Calculated properties

GGA-PBEsol gives Cd4 S5 Se3 Zn4 [P3m1] (remark: doubtful) an average high-frequency dielectric constant of 6.969, a Tr(κ_L)/3 at 300 K of 3.623 W/mK, a phonon thermal conductivity κ_ph in the plane normal to c at 300 K of 4.044 W/mK, a κ_L,c(300 K) of 2.781 W/mK, an average κ_L at 300 K (isotopically pure) of 3.713 W/mK and a directionally averaged long-wavelength refractive index of 2.640.
r²SCAN predicts that Ag1 Hf1 O5 P1 [C2/c] has an average high-frequency dielectric constant of 3.536 and a directionally averaged long-wavelength refractive index of 1.881.
N12 gives Cs1 La2 O4 Rb1 [P-6m2] an average high-frequency dielectric constant of 3.831, a directionally averaged long-wavelength refractive index of 1.957 and a n_e − n_o of -0.126.
r²SCAN gives Al1 Be1 In1 Te4 [I-4] an average high-frequency dielectric constant of 7.813 and a directionally averaged long-wavelength refractive index of 2.795.
r2SCAN+D3(BJ) predicts that S1 Se1 Te1 Zn3 [Cm] has an average high-frequency dielectric constant of 6.633 and a directionally averaged long-wavelength refractive index of 2.575.
GGA-PBEsol gives NaHgI3 [C2/m] an average high-frequency dielectric constant of 4.695 and a directionally averaged long-wavelength refractive index of 2.167.
GGA-PBEsol gives Na3TaSSe3 [R3m] an average high-frequency dielectric constant of 2.484, a directionally averaged long-wavelength refractive index of 1.576 and a n_e − n_o of -0.020.
r²SCAN predicts that Ag1 Cd1 Cl3 [C2/m] has an average high-frequency dielectric constant of 3.531 and a directionally averaged long-wavelength refractive index of 1.879.